Simulation summary

According to LDA, an ultrathin sheet of monoclinic S<sub>2</sub>Se<sub>2</sub>SnV (Pm, no. 6) (thickness 1 layer) (remark: doubtful: it includes the strain energy of another functional's geometry) has a ΔH<sub>f</sub> of -0.5 eV per atom.

At the N12 level, orthorhombic Ga<sub>2</sub>IrO<sub>6</sub> (Pnnm, no. 58) (remark: doubtful: it includes the strain energy of another functional's geometry) shows a ΔH<sub>f</sub> of -1.2 eV per atom.

At the PBEsol level, Cu2InAlTe4 (I-4) shows a ΔH<sub>f</sub> of -0.3 eV per atom.

According to PET-OMat-S (machine-learned potential), tetragonal GeTi<sub>2</sub> (I4/mmm, no. 139) has a ΔH<sub>f</sub> of -0.6 eV per atom.

According to HSE06, A15 PtTa<sub>3</sub> (remark: doubtful: it includes the strain energy of another functional's geometry) has a ΔH<sub>f</sub> of -0.5 eV per atom.

According to r2SCAN+SOC, monoclinic Cu<sub>2</sub>STe<sub>2</sub>Zr (C2/m, no. 12) (remark: doubtful: it includes the strain energy of another functional's geometry) has a ΔH<sub>f</sub> of -0.8 eV per atom.

At the PBEsol level, orthorhombic As<sub>3</sub>Mg<sub>2</sub>Sb (Cmc2<sub>1</sub>, no. 36) shows a ΔH<sub>f</sub> of -0.2 eV per atom.

At the HSE06+D3(BJ) level, monoclinic Hf<sub>3</sub>SeTe<sub>7</sub>Zr (Cm, no. 8) (remark: doubtful: it includes the strain energy of another functional's geometry) shows a ΔH<sub>f</sub> of -1.0 eV per atom.